Simulation summary

polonium(IV) oxide (P3̄m1)
functional: r2SCAN+D4
smallest direct gap between the top two valence bands near the band edge: 1.41 eV
lowest hole effective mass in any crystal direction: 1.05 m_e
maximum eigenvalue of the hole effective-mass tensor: 4.06 m_e
VB1–VB2 splitting at the VBM: 1.48 eV